Calculated properties

orthorhombic yttrium zirconium oxide Y2ZrO5 in Pnma, #62 by Boltzmann equation in the hybrid HSE06 -> relative coherence contribution to the lattice thermal conductivity at 300 K (BTE, HSE06) 10.77 %, highest-to-lowest directional ratio of lattice thermal conductivity κl at 300 K obtained by solving the BTE with HSE06 1.34, κL along the lowest-κ direction at 300 K (HSE06, BTE) 5.46 W m⁻¹ K⁻¹, average frequency-normalised phonon broadening at 300 K at the HSE06 level 2.0 %, average κL at 300 K (HSE06, BTE) 6.35 W m⁻¹ K⁻¹
rhombohedral potassium yttrium oxide KYO2 in R-3m, #166 by Boltzmann equation in the hybrid HSE06 -> relative coherence contribution to the lattice thermal conductivity at 300 K (BTE, HSE06) 2.00 %, HSE06 anisotropy ratio (max/min) of the lattice thermal conductivity at 300 K 2.44, κL along the lowest-κL direction (HSE06, 300 K) 4.42 W m⁻¹ K⁻¹, average frequency-normalised phonon broadening at 300 K at the HSE06 level 1.8 %, average κL at 300 K (HSE06, BTE) 8.66 W m⁻¹ K⁻¹
grattarolaite (Fe3O3(PO4)) by Boltzmann equation in the hybrid HSE06 -> relative coherence contribution to the lattice thermal conductivity at 300 K (BTE, HSE06) 7.50 %, mean relative phonon linewidth at 300 K (BTE, HSE06) 2.42 %
Gd3YO6 in R-3 by Boltzmann equation in the hybrid HSE06 -> relative coherence contribution to the lattice thermal conductivity at 300 K (BTE, HSE06) 4.10 %, mean relative phonon linewidth at 300 K (BTE, HSE06) 1.83 %